{"formula": "SnCdCu2O4", "sg": "P-3m1", "xc": "hybrid DFT (HSE06)", "total magnetic moment per atom [μB/atom]": 0.07}